Computed values

amorphous phase of In-Ga-Zn-O with 5:1:6 cation stoichiometry, O atom (of those within 4 Å) whose 1s level changes most at an O vacancy (charge +2)
functional: HSE06 on r2SCAN geometries
remark: such values missed their lab check; a learned potential made the glass; some sites aren't minima in HSE06; some sites include a lasting rearrangement of the glass
average absolute ¹⁷O quadrupole coupling constant C_Q for 28 sites: 3.40 MHz
smallest absolute ¹⁷O quadrupole coupling constant C_Q among 28 sites: 1.00 MHz
maximum absolute nuclear quadrupole coupling constant C_Q of oxygen-17 among 28 sites: 6.14 MHz
¹⁷O NQCC (C_Q) magnitude scatter (1σ, N = 28 sites): 1.44 MHz
mean magnitude of the ¹⁷O quadrupolar coupling constant C_Q over the 3 sites coordinated by 2 In and 1 Zn: 4.63 MHz
mean ¹⁷O abs(C_Q), 3 sites bonded to 4 In: 2.69 MHz

amorphous phase of In-Ga-Zn-O with 2:1:1 cation stoichiometry, O atom (of those within 4 Å) whose 1s level changes most at an O vacancy holding one H (charge -1; with two electrons trapped on metals)
functional: r2SCAN
remark: such values missed their lab check; a learned potential made the glass; most sites may ionize in a larger cell; some sites aren't minima in HSE06; some sites include a lasting rearrangement of the glass; most sites are probably less stable than at charge +1
average absolute ¹⁷O quadrupole coupling constant C_Q for 34 sites: 4.00 MHz
smallest absolute ¹⁷O quadrupole coupling constant C_Q among 34 sites: 1.06 MHz
maximum absolute nuclear quadrupole coupling constant C_Q of oxygen-17 among 34 sites: 6.13 MHz
¹⁷O NQCC (C_Q) magnitude scatter (1σ, N = 34 sites): 1.29 MHz
mean magnitude of the ¹⁷O quadrupolar coupling constant C_Q over the 6 sites coordinated by 2 In and 1 Ga: 4.92 MHz
mean magnitude of the ¹⁷O quadrupolar coupling constant C_Q over the 3 sites coordinated by 2 In and 1 Zn: 4.74 MHz

amorphous phase of In-Ga-Zn-O with 1:4:1 cation stoichiometry, O atom (of those within 4 Å) whose 1s level changes most at interstitial H (charge -1)
functional: LAK on r2SCAN geometries
remark: such values missed their lab check; a learned potential made the glass; some sites include a lasting rearrangement of the glass; most sites probably have a lower form
average absolute ¹⁷O quadrupole coupling constant C_Q for 32 sites: 4.21 MHz
smallest absolute ¹⁷O quadrupole coupling constant C_Q among 32 sites: 1.67 MHz
maximum absolute nuclear quadrupole coupling constant C_Q of oxygen-17 among 32 sites: 5.87 MHz
¹⁷O NQCC (C_Q) magnitude scatter (1σ, N = 32 sites): 1.11 MHz
mean magnitude of the ¹⁷O quadrupolar coupling constant C_Q over the 6 sites coordinated by 2 Ga and 1 Zn: 4.87 MHz
mean ¹⁷O abs(C_Q), 4 sites bonded to 3 Ga: 4.86 MHz

amorphous phase of In-Ga-Zn-O with 10:1:1 cation stoichiometry, O atom (of those within 4 Å) whose 1s level changes most at an O vacancy (charge 0)
functional: r2SCAN
remark: such values missed their lab check; a learned potential made the glass; some sites may ionize in a larger cell; some sites aren't minima in HSE06; some sites include a lasting rearrangement of the glass
mean ¹⁷O abs(C_Q), 8 sites bonded to 4 In: 2.43 MHz

amorphous InGaZnO4, hydroxyl's O at interstitial H (charge +1)
functional: HSE06 on r2SCAN geometries
remark: such values missed their lab check; a learned potential made the glass; some sites aren't minima in HSE06; some sites include a lasting rearrangement of the glass
average absolute ¹⁷O quadrupole coupling constant C_Q for 66 sites: 5.66 MHz
smallest absolute ¹⁷O quadrupole coupling constant C_Q among 66 sites: 3.76 MHz
maximum absolute nuclear quadrupole coupling constant C_Q of oxygen-17 among 66 sites: 8.00 MHz
¹⁷O NQCC (C_Q) magnitude scatter (1σ, N = 66 sites): 0.96 MHz

a-InZnO (In:Zn = 1:2), hydroxyl's O at interstitial H (charge -1; with two electrons trapped on metals)
functional: HSE06 on r2SCAN geometries
remark: such values missed their lab check; a learned potential made the glass; most sites may ionize in a larger cell; most sites include a lasting rearrangement of the glass; most sites are probably less stable than at charge +1
mean magnitude of the ¹⁷O quadrupolar coupling constant C_Q over the 8 sites coordinated by 1 In and 2 Zn: 5.53 MHz
mean ¹⁷O abs(C_Q), 3 sites bonded to 2 Zn: 5.61 MHz
mean ¹⁷O abs(C_Q), 7 sites bonded to 3 Zn: 5.86 MHz

a-GaZnO (Ga:Zn = 1:5), O atom (of those within 4 Å) whose 1s level changes most at interstitial H (charge -1)
functional: HSE06 on r2SCAN geometries
remark: such values missed their lab check; a learned potential made the glass; some sites include a lasting rearrangement of the glass; most sites probably have a lower form
average absolute ¹⁷O quadrupole coupling constant C_Q for 27 sites: 3.29 MHz
smallest absolute ¹⁷O quadrupole coupling constant C_Q among 27 sites: 1.21 MHz
maximum absolute nuclear quadrupole coupling constant C_Q of oxygen-17 among 27 sites: 5.49 MHz
¹⁷O NQCC (C_Q) magnitude scatter (1σ, N = 27 sites): 1.21 MHz
mean magnitude of the ¹⁷O quadrupolar coupling constant C_Q over the 7 sites coordinated by 1 Ga and 3 Zn: 2.75 MHz
mean ¹⁷O abs(C_Q), 6 sites bonded to 3 Zn: 4.18 MHz

amorphous In-Ga-Zn oxide (In:Ga:Zn = 1:1:4), O atom (of those within 4 Å) whose 1s level changes most at an O vacancy holding one H (charge -1; with two electrons trapped on metals)
functional: HSE06 on r2SCAN geometries
remark: such values missed their lab check; a learned potential made the glass; most sites may ionize in a larger cell; some sites include a lasting rearrangement of the glass; most sites are probably less stable than at charge +1
average absolute ¹⁷O quadrupole coupling constant C_Q for 22 sites: 3.31 MHz
smallest absolute ¹⁷O quadrupole coupling constant C_Q among 22 sites: 1.09 MHz
maximum absolute nuclear quadrupole coupling constant C_Q of oxygen-17 among 22 sites: 5.32 MHz
¹⁷O NQCC (C_Q) magnitude scatter (1σ, N = 22 sites): 1.22 MHz
average of abs(C_Q) for oxygen-17 over the 3 sites where it is bound to 1 In, 1 Ga and 2 Zn: 2.62 MHz
mean magnitude of the ¹⁷O quadrupolar coupling constant C_Q over the 4 sites coordinated by 1 In and 3 Zn: 2.51 MHz

a-GaZnO (Ga:Zn = 1:2), hydroxyl's O at interstitial H (charge -1; with two electrons trapped on metals)
functional: LAK on r2SCAN geometries
remark: such values missed their lab check; a learned potential made the glass; some sites may ionize in a larger cell; some sites aren't minima in HSE06; most sites include a lasting rearrangement of the glass; most sites are probably less stable than at charge +1
mean magnitude of the ¹⁷O quadrupolar coupling constant C_Q over the 10 sites coordinated by 1 Ga and 2 Zn: 5.09 MHz
mean ¹⁷O abs(C_Q), 6 sites bonded to 2 Zn: 6.46 MHz
mean ¹⁷O abs(C_Q), 8 sites bonded to 3 Zn: 5.78 MHz

amorphous phase of In-Ga-Zn-O with 1:2:1 cation stoichiometry, O atom (of those within 4 Å) whose 1s level changes most at an O vacancy (charge 0)
functional: HSE06 on r2SCAN geometries
remark: such values missed their lab check; a learned potential made the glass; some sites include a lasting rearrangement of the glass
mean magnitude of the ¹⁷O quadrupolar coupling constant C_Q over the 4 sites coordinated by 1 In and 2 Ga: 5.71 MHz
average of abs(C_Q) for oxygen-17 over the 9 sites where it is bound to 1 In, 1 Ga and 1 Zn: 5.33 MHz
average of abs(C_Q) for oxygen-17 over the 3 sites where it is bound to 1 In, 1 Ga and 2 Zn: 2.45 MHz

amorphous In-Ga oxide (In:Ga = 2:1), O atom (of those within 4 Å) whose 1s level changes most at an O vacancy holding two H (charge 0)
functional: r2SCAN
remark: such values missed their lab check; a learned potential made the glass; some sites aren't minima in HSE06; some sites include a lasting rearrangement of the glass
average absolute ¹⁷O quadrupole coupling constant C_Q for 8 sites: 3.54 MHz
smallest absolute ¹⁷O quadrupole coupling constant C_Q among 8 sites: 1.59 MHz
maximum absolute nuclear quadrupole coupling constant C_Q of oxygen-17 among 8 sites: 5.56 MHz
¹⁷O NQCC (C_Q) magnitude scatter (1σ, N = 8 sites): 1.46 MHz

amorphous In-Ga-Zn oxide (In:Ga:Zn = 2:1:3), O atom (of those within 4 Å) whose 1s level changes most at an O vacancy holding one H (charge +1)
functional: HSE06 on r2SCAN geometries
remark: such values missed their lab check; a learned potential made the glass; some sites include a lasting rearrangement of the glass
average absolute ¹⁷O quadrupole coupling constant C_Q for 21 sites: 2.93 MHz
smallest absolute ¹⁷O quadrupole coupling constant C_Q among 21 sites: 1.01 MHz
maximum absolute nuclear quadrupole coupling constant C_Q of oxygen-17 among 21 sites: 5.85 MHz
¹⁷O NQCC (C_Q) magnitude scatter (1σ, N = 21 sites): 1.39 MHz

amorphous phase of In-Ga-Zn-O with 2:3:1 cation stoichiometry, O atom (of those within 4 Å) whose 1s level changes most at an O vacancy holding two H (charge 0)
functional: r2SCAN
remark: such values missed their lab check; a learned potential made the glass; some sites include a lasting rearrangement of the glass
average absolute ¹⁷O quadrupole coupling constant C_Q for 8 sites: 4.01 MHz
smallest absolute ¹⁷O quadrupole coupling constant C_Q among 8 sites: 1.88 MHz
maximum absolute nuclear quadrupole coupling constant C_Q of oxygen-17 among 8 sites: 5.72 MHz
¹⁷O NQCC (C_Q) magnitude scatter (1σ, N = 8 sites): 1.37 MHz

a-InZnO (In:Zn = 5:1), O atom (of those within 4 Å) whose 1s level changes most at an O vacancy (charge +2)
functional: HSE06 on r2SCAN geometries
remark: such values missed their lab check; a learned potential made the glass; some sites aren't minima in HSE06; some sites include a lasting rearrangement of the glass
average absolute ¹⁷O quadrupole coupling constant C_Q for 34 sites: 3.37 MHz
smallest absolute ¹⁷O quadrupole coupling constant C_Q among 34 sites: 1.22 MHz
maximum absolute nuclear quadrupole coupling constant C_Q of oxygen-17 among 34 sites: 6.99 MHz
¹⁷O NQCC (C_Q) magnitude scatter (1σ, N = 34 sites): 1.41 MHz
mean magnitude of the ¹⁷O quadrupolar coupling constant C_Q over the 4 sites coordinated by 2 In and 1 Zn: 3.75 MHz
mean ¹⁷O abs(C_Q), 7 sites bonded to 3 In: 5.17 MHz

a-GaZnO (Ga:Zn = 2:1), O atom (of those within 4 Å) whose 1s level changes most at an O vacancy (charge 0)
functional: r2SCAN
remark: such values missed their lab check; a learned potential made the glass; some sites include a lasting rearrangement of the glass
mean magnitude of the ¹⁷O quadrupolar coupling constant C_Q over the 3 sites coordinated by 1 Ga and 3 Zn: 3.45 MHz

a-InGaO (In:Ga = 1:5), hydroxyl's O at interstitial H (charge +1)
functional: r2SCAN
remark: such values missed their lab check; a learned potential made the glass; some sites include a lasting rearrangement of the glass
mean magnitude of the ¹⁷O quadrupolar coupling constant C_Q over the 9 sites coordinated by 1 In and 1 Ga: 5.75 MHz
mean magnitude of the ¹⁷O quadrupolar coupling constant C_Q over the 4 sites coordinated by 1 In and 2 Ga: 4.52 MHz

a-GaZnO (Ga:Zn = 1:1), O atom (of those within 4 Å) whose 1s level changes most at an O vacancy holding one H (charge -1; with two electrons trapped on metals)
functional: HSE06 on r2SCAN geometries
remark: such values missed their lab check; a learned potential made the glass; some sites may ionize in a larger cell; some sites aren't minima in HSE06; some sites include a lasting rearrangement of the glass
average absolute ¹⁷O quadrupole coupling constant C_Q for 27 sites: 4.70 MHz
smallest absolute ¹⁷O quadrupole coupling constant C_Q among 27 sites: 1.81 MHz
maximum absolute nuclear quadrupole coupling constant C_Q of oxygen-17 among 27 sites: 6.50 MHz
¹⁷O NQCC (C_Q) magnitude scatter (1σ, N = 27 sites): 1.33 MHz
mean magnitude of the ¹⁷O quadrupolar coupling constant C_Q over the 11 sites coordinated by 2 Ga and 1 Zn: 5.41 MHz
mean magnitude of the ¹⁷O quadrupolar coupling constant C_Q over the 3 sites coordinated by 2 Ga and 2 Zn: 2.97 MHz